Calculated properties

With r²SCAN, we obtain for ordered Ba₀.₅Ca₀.₅ZnSn in #44 a lattice constant a of 4.626 Å, a lattice constant b of 18.65 Å, a lattice constant c of 7.992 Å, a density of 5.255 g/cm³, a mean distance to the nearest neighbour of 2.928 Å and a shortest distance from Ba to its first shell of neighbours of 3.529 Å.
With mBEEF, we obtain for Mg4Pt2GaPb in P-6m2 a volume of 18.9 Å³ per atom.